First-principles data

triclinic H₂SeCl (#1) (P = 2 GPa) was studied in HSE06+D3(BJ), where its calculated bandgap energy equals 3.81 eV. Within HSE, orthorhombic Li₂MgBr₄ (#65) (sheared by +2.25% between the [100] and [001] axes) is found to have a calculated bandgap energy of 5.82 eV. tetragonal Fe₂PtPd (#123) ((001) biaxial strain, ε = +2.4%) was studied in HSE, where its calculated bandgap energy equals 0.00 eV. Within HSE, hexagonal Ru₂Si (#189) (lattice parameters set to Pd₂Si values) is found to have a calculated bandgap energy of 0.00 eV.